r²SCAN+rVV10//rev-vdW-DF2 predicts that the reaction Cu(hfac)(vtms)* → Cu(hfac)* + vtms* on Al-terminated θ-CuAl2(001) precovered with 13.7 H per nm² (1.83 nm² cell, hfac: hexafluoroacetylacetonate, vtms: vinyltrimethylsilane, SiC5H12) (remark: the same calculation in rev-vdW-DF2 missed its lab check on clean surfaces' barriers; the surface itself rearranges; the layer rearranges into a higher form than its reference, and a lower one may exist; it may split as it lands; the barrier may be far too high, as the path may not begin at the reactant's lowest pose; the saddle has no imaginary mode on a rigid slab; may include a further rebuilding of the surface; further bonds break past the saddle) has an intrinsic activation energy of the surface step, from the adsorbed reactant of 1.27 eV.
rev-vdW-DF2 gives CF3C(O)2CHC(CF3)O* on Ir(100) (remark: this method missed its lab check) an E_f (vs. H2O(g), CH4(g), HF(g), H2(g)) of 8.73 eV.
HSE06-D3(BJ)//r²SCAN+rVV10 gives the reaction SiH2Cl2(g) → SiH2Cl* + Cl* (dissociative adsorption; SiH2Cl goes to the In adatom and Cl to the In rest atom) at an adatom and the nearest rest atom (bare In and bare In) on clean InN(0001)-2×2 with In adatoms (1.30 nm² cell) (remark: not checked against measurements) a reactant adsorption energy (negative if bound) of -0.78 eV.
LAK on r²SCAN geometries predicts that a Zn atom (neighbours O at 1.96, 1.98 and 1.99 Å; H at 1.64 Å; nearest metal Zn at 2.97 Å; 1.64 Å from the defect) at interstitial H (charge -1; as H on metal; nearest metals Zn at 1.6 Å, Zn at 1.7 Å, Ga at 3.0 Å, Ga at 3.1 Å and Zn at 3.6 Å) in a-In–Ga–Zn–O with cation ratio In:Ga:Zn = 1:1:4 (remark: such values missed their lab check; a learned potential made the glass; usually not the lowest form at this charge) has a C_Q (e²qQ/h) of ⁶⁷Zn of -5.9 MHz and a ηQ of 0.71.
r²SCAN predicts that F segregant at the Σ3 (112)[1-10] STGB in bcc Ta (lowest-energy site, one solute atom per 0.80 nm²) has a distance between the fluorine solute and its closest tantalum neighbor of 2.11 angstrom, a q_Bader of the F solute of -0.89 e and a Voronoi atomic volume of segregated F of 11.7 Å³.
ωB97X-D3(BJ) predicts that the gas-phase protolysis Ti(N(CH3)2)4 + (CH3)3CNH2 → Ti((CH3)3CNH)(N(CH3)2)3 + HN(CH3)2 has an entropy of the singlet transition state relative to the separated reactants at 298 K and 1 bar of -208.2 J/(mol K) and a change in zero-point energy on going from the free reactants to the singlet transition state of -2.0 kJ/mol.
r²SCAN predicts that a vacant zinc site in zincblende ZnS (μ_tot(q = -1) = 1 μB, μ_tot(q = -2) = 0 μB) (remark: one charge is never the lowest (negative U); less sure for a partly filled level; such values missed their lab check) has a PL band width W(0 K) for electron capture by the -1 state of 0.17 eV and an emission linewidth at 0 K for hole capture by the -2 charge state of 0.16 eV.
HSE gives a defect pair of a magnesium-on-hafnium substitution and a tantalum-on-hafnium substitution in monoclinic HfO2 (charge 0, spin 1/2, about C1 symmetry, nucleus: O with 1 Mg at 2.16 Å and 2 Hf at 2.17 to 2.23 Å, with the most spin) (remark: this charge is never the stable one) a p-projected spin magnetization within the atom's PAW sphere of 0.689 electrons.